| compound | space group | functional | shear modulus [GPa] | elastic modulus [GPa] |
|---|---|---|---|---|
| Li4Ca3Ge2N6 | C2/m, No. 12 | r²SCAN | 81 | 192 |